Relaxed structures from a DFT study of Sb on Ta's site in Ta2O5 (C2/c)

They can include metastable forms and reference structures, such as a clean host or a free molecule. Learned potentials proposed many of the starting structures, and made any amorphous part.

A periodic cell (O50SbTa19, charge +2), relaxed in r2SCAN with forces of up to 0.25 eV/Å left:
70
Lattice="6.4114 -7.3006 0.0282 -7.7548 -2.4335 5.341 -5.068 -7.3006 -5.3974" pbc="T T T"
Ta -0.71 -13.407 -4.107
Ta -3.616 -10.954 -3.959
O -5.328 -6.692 -3.978
Sb -3.481 -6.111 -3.985
O -1.793 -14.944 -3.385
O 2.511 -11.35 -3.309
O -1.802 -10.117 -3.345
O -4.296 -9.458 -2.85
O -7.196 -10.006 -2.585
O -0.793 -12.468 -2.512
O -0.83 -7.598 -2.528
O -3.357 -6.825 -2.087
O -3.316 -11.875 -1.984
O 3.079 -9.265 -1.898
Ta -7.873 -8.514 -1.459
Ta -1.51 -10.981 -1.432
O 0.349 -10.378 -1.363
Ta -1.397 -6.081 -1.408
Ta -4.342 -13.502 -1.337
O -6.065 -12.668 -1.34
Ta -4.307 -8.513 -1.271
O -6.084 -7.84 -1.339
O 0.35 -5.333 -1.319
Ta 2.17 -10.837 -1.162
Ta 2.145 -5.983 -1.183
O -2.484 -14.243 -0.651
O -8.876 -11.822 -0.731
O -2.44 -9.363 -0.728
O 3.981 -6.924 -0.661
O -2.448 -4.5 -0.745
O -4.966 -15.019 -0.332
O -4.91 -5.19 -0.287
O -4.902 -10.066 -0.154
O 1.464 -7.572 -0.17
O 1.453 -2.732 -0.153
O -7.86 -14.304 0.135
O -7.887 -9.468 0.115
O -1.464 -7.031 0.147
O -1.748 -11.892 0.199
O -1.447 -2.148 0.161
O -10.391 -10.137 0.618
O -3.942 -7.661 0.644
O -3.983 -2.794 0.595
O 2.473 -5.212 0.706
O -4.39 -12.91 1.189
Ta -8.556 -10.984 1.226
O -0.323 -9.251 1.307
Ta -2.101 -8.566 1.256
O -6.682 -6.804 1.317
Ta -8.422 -6.169 1.272
Ta -2.043 -3.669 1.253
O -6.786 -11.637 1.357
Ta 1.444 -8.503 1.413
Ta -4.883 -6.065 1.353
O -0.319 -4.406 1.358
Ta -5.071 -10.819 1.529
O -9.453 -7.745 1.928
O -3.144 -10.11 1.99
O -3.117 -5.205 1.954
O 0.698 -7.001 2.439
O -5.705 -9.36 2.513
O -5.635 -4.588 2.454
O -2.122 -7.573 2.808
O -8.563 -5.173 2.826
O -4.61 -6.936 3.336
O -4.629 -2.091 3.312
Ta -2.763 -10.924 3.945
O -0.995 -10.236 4.014
Ta -2.768 -6.068 3.95
Ta -5.637 -3.654 4.045

A periodic cell (O50SbTa19, charge +2), relaxed in r2SCAN with forces of up to 0.37 eV/Å left:
70
Lattice="6.4114 -7.3006 0.0282 -7.7548 -2.4335 5.341 -5.068 -7.3006 -5.3974" pbc="T T T"
O -5.341 -6.816 -4.155
Ta -0.697 -13.417 -4.143
Sb -3.53 -6.112 -4.126
Ta -3.567 -10.936 -3.991
O -1.772 -14.943 -3.389
O -1.756 -10.081 -3.404
O -4.225 -9.399 -2.859
O -0.745 -12.448 -2.569
O -7.163 -9.982 -2.553
O -1.003 -7.521 -2.583
O -4.266 -5.247 -2.413
O -3.249 -11.792 -2.017
O 3.103 -9.487 -2.038
O -3.504 -6.551 -2.04
Ta -1.425 -10.939 -1.487
Ta -7.857 -8.47 -1.476
O -6.092 -12.581 -1.403
O 0.409 -10.303 -1.443
O -6.084 -7.773 -1.357
Ta -1.355 -5.981 -1.427
Ta -4.328 -13.293 -1.281
O 0.389 -5.326 -1.335
Ta -4.405 -8.666 -1.176
Ta 2.166 -6.089 -1.22
Ta 2.141 -10.898 -0.99
O -2.484 -14.239 -0.711
O -8.87 -11.8 -0.717
O -2.458 -9.369 -0.734
O 3.969 -6.978 -0.689
O -2.422 -4.497 -0.653
O -5.078 -14.801 -0.286
O -5.053 -10.104 -0.203
O 1.453 -7.592 -0.164
O 1.448 -2.712 -0.175
O -4.994 -5.131 -0.066
O -7.834 -14.318 0.102
O -1.437 -11.866 0.122
O -7.871 -9.436 0.117
O -1.469 -7.022 0.079
O -1.456 -2.18 0.138
O -3.975 -12.506 0.649
O -10.394 -10.117 0.586
O -3.962 -7.686 0.625
O 2.496 -5.209 0.686
O -3.964 -2.778 0.684
Ta -8.509 -10.951 1.185
Ta -2.1 -8.547 1.231
Ta -8.5 -6.062 1.159
O -0.323 -9.23 1.319
O -6.767 -6.848 1.306
Ta -2.035 -3.693 1.312
O -6.76 -11.673 1.364
O -0.28 -4.369 1.387
Ta -4.976 -11.002 1.492
Ta 1.413 -8.428 1.49
Ta -4.986 -6.175 1.45
O -9.613 -7.611 1.896
O -3.139 -10.089 1.973
O -3.126 -5.202 1.991
O -5.635 -9.459 2.513
O 0.752 -6.95 2.505
O -5.665 -4.638 2.495
O -2.107 -7.546 2.779
O -8.54 -5.159 2.773
O -4.631 -2.076 3.327
O -4.603 -6.963 3.351
Ta -2.736 -10.963 3.934
Ta -2.766 -6.06 3.923
O -0.997 -10.232 3.999
Ta -5.634 -3.654 4.031
